Calculated properties

| formula | symmetry | system | theory | remark | result |
|---|---|---|---|---|---|
| clean 2×1-reconstructed Si(001) surface | - | band of the twist of GeH2 bonded to two Ge (one mode per cell) at the reacting site after the step Ge2H6(g) → Ge2H5* + H* (at neighbouring atoms of two dimers in one row (bare Si and bare Ge)), 2.4 nm² surface cell | r2SCAN+rVV10 | not checked against measurements; the product may have lower forms | IR intensity per cell with the field normal to the surface 4.6 km/mol |
| β-trisilicon tetranitride | - | carbon-aluminum pair (CSi–AlSi), overall spin moment 1 μB when the defect charge is 0, 0 μB when it is -1, metastable arrangement when it is -1 | DD-r2SCAN | - | mass-weighted displacement ΔQ between charge states 0 and -1 1.21 amu^½ Å; maximum ionic displacement between the 0 and -1 charge states 0.14 Å |
| monoclinic indium gallium zinc oxide | P2/m | fluorine-fluorine pair (F_i–F_O), ordered-cation cell, O site, neighbours 2 Ga + 2 Zn, d_avg = 1.99 Å, M = 2 μB (q = +2), M = 1 μB (q = +1), metastable at q = +1 | HISS | from an extrapolated curve; such values missed their lab check | reorganisation energy λ for q = +2, starting at the q = +1 equilibrium geometry 1.33 eV; Huang–Rhys factor on the q = +2 potential energy surface, starting from the q = +1 structure 40 |
| clean GaP (001) 2×4 mixed-dimer structure | - | reaction AsH2C(CH3)3(g) → AsHC(CH3)3* + H* (dissociative adsorption; AsHC(CH3)3 goes to the Ga atom and H to the P atom) at the two atoms of one dimer (bare Ga and bare P), cell area 2.36 nm² | r2SCAN+rVV10 | charges from the smooth valence density | Bader charge on the reacting Ga atom in the transition state 0.40 e; Bader charge on the reacting P atom in the transition state -0.72 e; Bader charge on the reacting As atom in the transition state 0.33 e; Bader charge on the reacting H atom in the transition state 0.02 e |
| a-In–Ga–Zn–O with cation ratio In:Ga:Zn = 1:4:1 | - | Ga atom (bonded to 4 O; to 5 O without the defect; 2.41 Å from the defect) at an O vacancy (charge 0; the missing O was bonded to 1 In and 3 Ga; nearest metals Ga at 1.5 Å, Ga at 2.0 Å, Ga at 2.4 Å, In at 2.5 Å and Ga at 3.2 Å) | LAK on r2SCAN geometries | such values missed their lab check; a learned potential made the glass | ⁷¹Ga quadrupolar coupling constant C_Q 18.7 MHz |
| In-Zn-O in the amorphous phase (In:Zn at. ratio 2:1) | - | O atom (bonded to 3 In and 1 Zn; 2.68 Å from the defect) at an O vacancy (charge +2; the missing O was bonded to 4 In; nearest metals In at 2.4 Å, In at 2.5 Å, In at 2.5 Å, In at 2.7 Å and Zn at 3.5 Å) | DFT (r2SCAN) | not checked against measurements; a learned potential made the glass; without the cell's charged background, about 0.2 eV higher per unit of positive charge; with the core hole its sign may differ | initial-state O 1s core-level binding energy shift relative to the O average in the defect-free film 0.56 eV; change in the atom's initial-state O 1s binding energy on introducing the defect 0.35 eV |
| SiH3CH3 on Si-terminated CoSi2(111) with 0.7 iPr-DAD nm⁻² preadsorbed | - | 1.49 nm² cell, iPr-dad: 1,4-diisopropyl-1,4-diazabutadiene | optB88-vdW//rev-vdW-DF2 | the same calculation in rev-vdW-DF2 missed its lab check on clean surfaces | binding energy to the surface (negative if bound) -0.47 eV |
| aqueous Y-O scission with H2O2 as the etching species (no O-O cleavage, Y(OH)F(H2O)-OY(OH)2(H2O) cluster for Y2O3) | - | 3 added explicit waters, c(etchant) = 1 mol/L, via initial addition of the new group to the metal | ωB97M-V/C-PCM//B3LYP-D4 | this method missed its lab check; the metal has fewer neighbors than in many solids, so may react far more easily than its film; the metal may hold too few waters; ωB97M-V's barriers on metals are below measured ones; forms with a further bridge, which can be much lower, were left out | Gibbs free energy barrier at 25 °C (largest rise from the reactants or any preceding minimum) 57.5 kJ mol⁻¹; decadic logarithm of the Eyring–Polanyi rate per bond in s⁻¹ at 25 °C with etchant at 1 mol dm⁻³ 2.7 |